First-principles data

Compound  Space group  System  Method  Result
ordered Mg₀.₅Zn₀.₅O  I4̄2d  +1.5% equibiaxial strain in (001)  r²SCAN-L  hole effective mass (harmonic mean over directions) 1.032 mₑ
NaCaLuH6  P-6  +0.8% biaxial strain in the (11-20) plane  BEEF-vdW  average electron effective mass 1.10 mₑ